Calculated properties

Compound & Symmetry & Case & Method & Remark & Result \\
\hline
Mg$_{3}$ZnPt$_{6}$Si$_{2}$ (magnesium zinc platinum silicide) & R3m, No. 160 & - & DFT (PBEsol) & - & average volume per atom 15.7 Å³/atom \\
Ba-Sr-Pt-In compound BaSr$_{3}$Pt$_{4}$In$_{8}$ & Cm, No. 8 & - & SevenNet-l3i5 (machine-learned potential) & - & average volume per atom 25.8 Å³/atom \\
stannite ZnCu$_{2}$SiTe$_{4}$ & I-42m, No. 121 & Fe-on-Si substitution (Fe$_{Si}$), 1-in-4 replacement & r2SCAN meta-GGA & - & net μ$_{spin}$ per cell 4 Bohr magnetons; maximum site-projected spin moment 3.511 Bohr magnetons \\
Nb-Au compound NbAu$_{4}$ & I4/m, No. 87 & (110) face, 13.5 Å slab & r2SCAN meta-GGA & - & average nearest-neighbour interatomic distance 2.807 Å; film thickness measured between the outermost atomic centers 12.42 Å; shortest nearest-neighbor distance 2.761 Å \\
Ca-Cu-Cd compound CaCu$_{9}$Cd$_{2}$ & - & (100)-oriented film, t ≈ 8 Å, outermost Cd atoms replaced with Ag & HSE06 hybrid DFT & - & calculated E$_{gap}$ 0.00 eV \\
Hf-Pd-Cu compound HfPdCu & P4/mmm, No. 123 & - & DFT (PBEsol) & - & C$_{33}$ 307.9 GPa; C$_{44}$ 71.01 GPa; Poisson's ratio ν$_{H}$ in the Hill approximation 0.343 \\
Sn$_{3}$GeSi$_{2}$N$_{8}$ & R3m, No. 160 & C-on-N substitution (C$_{N}$) (next to 2 Si and 2 Sn), 1-in-16 replacement & HSE06 hybrid DFT & - & calculated largest spacing between adjacent energy levels near the Fermi level 1.234 eV; calculated occupied-unoccupied gap 0.000 eV \\
TiZnGa & P-6m2 & - & DFT (PBEsol) & - & C$_{13}$ 66.42 GPa; C$_{33}$ 205.6 GPa; C$_{44}$ 95.98 GPa; Poisson's ratio ν$_{H}$ in the Hill approximation 0.219; speed of sound (longitudinal, polycrystalline) 5.921 km/s; transverse elastic wave velocity in the polycrystal 3.553 km/s \\
Sr4Cu2Al3 & C2/m & (110) surface, 15.5 Å film & HSEsol & - & calculated E$_{gap}$ 0.00 eV \\
Sr-Ir-Ga compound Sr$_{2}$IrGa$_{2}$ & C2/m, No. 12 & neutral interstitial Ga (Ga$_{i}$), supercell of 30 atoms & mBEEF & - & electronic DOS in a window of about ±0.4 eV centered on the Fermi energy 0.615 states/eV per atom \\
(110) Sr$_{2}$P$_{2}$O$_{7}$ surface & C2/m, No. 12 & 17.0 Å slab & DFT (PBEsol) & - & ionization potential 5.52 eV \\
Sc$_{6}$SiTe$_{5}$ & C2/m, No. 12 & - & SevenNet-0 (machine-learned potential) & - & minimum optical phonon frequency ω$_{min}$ at the Γ point (imaginary modes negative) 12.01 cm^-1 \\
Co-Ag-Cu compound Co$_{6}$AgCu & C2/m, No. 12 & neutral Ag on the Co site (Ag$_{Co}$) (next to 3 Ag, 8 Co and 1 Cu), supercell of 32 atoms & vdW-DF-C09 & - & electronic DOS in a window of about ±0.4 eV centered on the Fermi energy 1.150 states/eV per atom; degree of spin polarisation around E$_{F}$ -69.89 %; net μ$_{spin}$ per cell 37.25 Bohr magnetons; maximum site-projected spin moment 1.615 Bohr magnetons \\
RhPtGe (rhodium platinum germanide) & F-43m, No. 216 & - & HSE06 hybrid DFT & doubtful: it includes the strain energy of another functional's geometry & enthalpy of formation -0.65 eV/atom \\
Hf$_{3}$PtAl$_{3}$Ge$_{2}$ (hafnium platinum aluminum germanide) & P-62m, No. 189 & - & DFT (PBEsol) & without LO-TO splitting & highest Γ-point phonon frequency 352 cm^-1 \\
Pd$_{2}$Se$_{3}$ (palladium selenide) & Cmcm, No. 63 & isolated sheet, 1 monolayer & revTPSS & - & ionization potential 4.75 eV \\
Sr-Sc-In compound Sr$_{3}$ScIn$_{12}$ & P4/mmm, No. 123 & neutral missing Sr atom (v$_{Sr}$) (site 1 of 2), 32 atoms per supercell, pure elements as reference & PET-OMat-S (machine-learned potential) & - & energy of formation 1.82 eV \\
(010) MnOF$_{2}$ surface & P2$_{1}$/c, No. 14 & 12.3 Å slab & HSE06 hybrid DFT & - & maximum site-projected spin moment 4.127 Bohr magnetons \\
WCoNi2Si5 & P3m1 & (11-20) surface, 3.7 Å film & DFT (PBEsol) & - & electron work function 4.79 eV \\
CrPt5P & P4/mmm & neutral Cr vacancy, 28-atom cell & DFT (PBEsol) & - & avg. 1NN radial relaxation around the defect (+ outward, − inward) -0.005 Å; maximum displacement of a host atom from its unrelaxed position 0.017 Å \\
Na2ScSbTe4 & P2/m & Sn substituting for Sb, 1 in 4 & HSE06 hybrid DFT & - & calculated largest spacing between adjacent energy levels near the Fermi level 1.189 eV; calculated occupied-unoccupied gap 0.000 eV \\
Os$_{3}$Ag$_{3}$K$_{3}$I$_{2}$Cl$_{16}$ & P1, No. 1 & middle dopant pair & HSEsol & doubtful: it includes the strain energy of another functional's geometry & pairwise interaction energy ΔE$_{int}$ (positive = repulsive) -0.088 eV \\
Ta-Rh-Pd compound Ta$_{5}$Rh$_{4}$Pd & P4/mmm, No. 123 & (101) face, 8.4 Å slab & r2SCAN meta-GGA & - & average nearest-neighbour interatomic distance 2.676 Å; film thickness measured between the outermost atomic centers 7.661 Å; shortest nearest-neighbor distance 2.602 Å \\
Y$_{3}$RhO$_{7}$ (yttrium rhodium oxide) & C222$_{1}$, No. 20 & - & DFT (PBEsol) & - & average volume per atom 12.7 Å³/atom \\